| compound | space group | theory | remark | effective mass of electrons [m₀] |
|---|---|---|---|---|
| ZnBeSi2As4 | I-4 | r2SCAN+rVV10 | doubtful | 0.31 |
| tetragonal Rb<sub>2</sub>CdGeS<sub>4</sub> | I-4, No. 82 | SCAN+rVV10 | - | 0.38 |
| Cs2Au2Te5Se | C2 | r2SCAN meta-GGA | - | 0.77 |
| monoclinic W<sub>3</sub>MoS<sub>7</sub>O | Pm, No. 6 | HLE17 | - | 0.77 |
| triclinic Cd<sub>4</sub>Hg<sub>2</sub>S<sub>4</sub>TeSe | P1, No. 1 | TPSS | - | 0.06 |
| hexagonal LiSrSb | P6<sub>3</sub>/mmc, No. 194 | r2SCAN meta-GGA | - | 0.38 |
| orthorhombic HfTiSe<sub>4</sub> | Pmn2<sub>1</sub>, No. 31 | HSE06 hybrid DFT | - | 0.65 |
| hexagonal AgAuAl<sub>2</sub>O<sub>4</sub> | P-6m2, No. 187 | r2SCAN meta-GGA | - | 0.56 |